DFT results

At the PET-MAD-S 1.6 (machine-learned potential) level, Rb2Ag2SeTe [P-6m2] ((10-10) in-plane biaxial strain of -2%) (remark: without LO-TO splitting) shows a highest zone-center phonon of 163 cm⁻¹.